Simulation summary

Calculations on a surface Cu atom (bonded to 9 Cu, and to Sn of the adsorbate; level with the adsorbate-free surface's top heavy atom; one of 2 alike) beside intact adsorbed Sn(NMe2)4 on clean Cu(111) (areal coverage of 0.67 per square nanometer) with PBEsol ΔSCF on r2SCAN+rVV10 geometries (remark: its lab check passed, but had no case like this; partly dissociated, with a bond stretched by over 18%; at best metastable, as a reacted form is lower) yield a core-level Cu 2p3/2 binding energy (from the Fermi level, calibrated to one measured line) of 932.77 eV and a core-level Cu 2p3/2 binding-energy shift (relative to the substrate's own line) of -0.04 eV.